Computed values

crystal & space group & case & method & remark & highest zone-center phonon frequency [cm⁻¹] & observed \\
\hline
Be1 Hg4 Se5 & I-4 & - & PBEsol & without LO-TO splitting & 449 & - \\
alpha-PbO2-type germania & Pbcn & +1.5% shear strain between [010] and [100] & r2SCAN & without LO-TO splitting & 822 & unstrained GeO2 (rutile, P42/mnm): highest zone-centre phonon = 870 cm⁻¹ (B2g Raman) \\
MgZnS2 & P3m1 & - & PBEsol & without LO-TO splitting & 364 & - \\
In3 Ni2 & Immm & - & HSE06 & without LO-TO splitting & 223 & - \\
SrPtO3 & Imma & - & r2SCAN & without LO-TO splitting & 641 & - \\
Ga3 V1 Zr2 & R-3m & - & PET-OMat-S (machine-learned potential) & without LO-TO splitting & 345 & - \\
2H-WTe2 & P63/mmc & +0.8% biaxial strain in the (0001) plane & rVV10 & without LO-TO splitting & 229 & - \\
GeF4 & I-43m & at 1 GPa & PBEsol+D3(BJ) & without LO-TO splitting & 714 & - \\